Within r2SCAN+SOC, In2GaAs2Sb (P-3m1, trigonal) is found to have a density of states within about 0.2 eV of the Fermi level of 0.428 states/eV per atom. Cu3Au-type VPt3 (-1.5% uniaxial strain along [001]) was studied in GAM, where its density of states within about 0.2 eV of the Fermi level equals 1.222 states/eV per atom, its spin polarisation near the Fermi level equals 75.38 %, its largest spin moment on one atom equals 1.578 μB, its energy relative to the unstrained cell equals 2.145 meV/atom and its uniaxial stress, positive in tension equals -2.765 GPa. In experiments on unstrained VPt3 (phase not stated), the ordered moment is 1 μB (for V, 1.7 K, atomically ordered). Ti5NbRh2 (P-4m2, tetragonal) was studied in r2SCAN-L, where its density of states within about 0.2 eV of the Fermi level equals 1.317 states/eV per atom. Al3N2Sb (P3m1, trigonal) was studied in DFT-HSE06, where its density of states within about 0.2 eV of the Fermi level equals 0.144 states/eV per atom. Ca2Co2BSi (Immm, orthorhombic) (-1% biaxial strain in the (100) plane) was studied in DFT-r2SCAN, where its density of states within about 0.2 eV of the Fermi level equals 0.466 states/eV per atom, its energy relative to the unstrained cell equals 1.513 meV/atom and its mean in-plane stress, positive in tension equals -1.506 GPa. Within DFT-r2SCAN, LaYAuZn (F-43m, cubic) is found to have a density of states within about 0.2 eV of the Fermi level of 0.654 states/eV per atom, a mean Fermi velocity of 4.896 10⁵ m/s, a Drude plasma energy (mean over directions) of 4.414 eV and a resistivity times mean free path, ρλ (mean over directions) of 14.68 10⁻¹⁶ Ω m². Within DFT (LDA), ScTaO2 (R3m, rhombohedral) (on the lattice of ScTaN2) is found to have a density of states within about 0.2 eV of the Fermi level of 0.524 states/eV per atom and a mean Fermi velocity of 2.733 10⁵ m/s. Within LDA+SOC, Mo3Ru (P4/mmm, tetragonal) is found to have a density of states within about 0.2 eV of the Fermi level of 1.181 states/eV per atom and a mean Fermi velocity of 3.404 10⁵ m/s. Within vdW-DF-C09, NiAu3 (P63/mmc, hexagonal) is found to have a density of states within about 0.2 eV of the Fermi level of 0.604 states/eV per atom and an energy relative to the P4/mmm structure of 62.66 meV/atom. L12 NbRu3 (Pm-3m) (-1.6% biaxial strain in the (111) plane) was studied in DFT-r2SCAN, where its density of states within about 0.2 eV of the Fermi level equals 1.004 states/eV per atom, its mean Fermi velocity equals 5.261 10⁵ m/s, its energy relative to the unstrained cell equals 14.50 meV/atom and its mean in-plane stress, positive in tension equals -10.39 GPa. Within DFT-PBEsol, Ti2Te (P63/mmc, hexagonal) is found to have a density of states within about 0.2 eV of the Fermi level of 0.649 states/eV per atom. Within SCAN, YZrAs (P4/nmm) is found to have a density of states within about 0.2 eV of the Fermi level of 0.826 states/eV per atom. LaIrZn (P-6m2, hexagonal) (+0.8% uniaxial strain along [1-100]) was studied in SOGGA, where its density of states within about 0.2 eV of the Fermi level equals 0.468 states/eV per atom, its mean Fermi velocity equals 4.240 10⁵ m/s, its energy relative to the unstrained cell equals 0.084 meV/atom and its uniaxial stress, positive in tension equals 0.076 GPa. CuSnS3 (R-3, rhombohedral) was studied in HSE06+D3(BJ), where its density of states within about 0.2 eV of the Fermi level equals 0.475 states/eV per atom. Within DFT-r2SCAN, HfPtSi (Imm2, orthorhombic) is found to have a density of states within about 0.2 eV of the Fermi level of 0.496 states/eV per atom, a shear modulus (Hill average) of 86.12 GPa, a Young's modulus (Hill average) of 224.5 GPa, an energy relative to the Pnma structure of 59.94 meV/atom, a Poisson's ratio (Hill average) of 0.303 and a longitudinal speed of sound in a polycrystal of 4.752 km/s. Pb3GeSn2 (P3m1, trigonal) was studied in DFT-r2SCAN, where its density of states within about 0.2 eV of the Fermi level equals 0.174 states/eV per atom. NiAsSe (Pmn21, orthorhombic) was studied in DFT-HSE06, where its density of states within about 0.2 eV of the Fermi level equals 0.451 states/eV per atom. NbCuSe2 (P63mc) was studied in DFT-r2SCAN, where its density of states within about 0.2 eV of the Fermi level equals 0.052 states/eV per atom. ScHf3Nb2 (P-62m, hexagonal) was studied in MS2, where its density of states within about 0.2 eV of the Fermi level equals 1.214 states/eV per atom. Within mBEEF, CaZr2Ir2 (I4/mmm, tetragonal) (-3% biaxial strain in the (001) plane) is found to have a density of states within about 0.2 eV of the Fermi level of 0.623 states/eV per atom, an energy relative to the unstrained cell of 21.08 meV/atom and a mean in-plane stress, positive in tension of -5.481 GPa. NbW2MoC4 (Cmm2) was studied in mBEEF, where its density of states within about 0.2 eV of the Fermi level equals 0.364 states/eV per atom. ordered NiGa0.5Al0.5 (P4/mmm, tetragonal) was studied in DFT-HSE06, where its density of states within about 0.2 eV of the Fermi level equals 0.295 states/eV per atom and its mean Fermi velocity equals 9.689 10⁵ m/s. CaAu2P (Cm, monoclinic) was studied in DFT-PBEsol, where its density of states within about 0.2 eV of the Fermi level equals 0.430 states/eV per atom, its mean Fermi velocity equals 4.392 10⁵ m/s, its Drude plasma energy (mean over directions) equals 3.479 eV and its resistivity times mean free path, ρλ (mean over directions) equals 19.89 10⁻¹⁶ Ω m². Within rev-vdW-DF2, TiPdZnAl (F-43m, cubic) is found to have a density of states within about 0.2 eV of the Fermi level of 0.515 states/eV per atom and a mean Fermi velocity of 3.922 10⁵ m/s.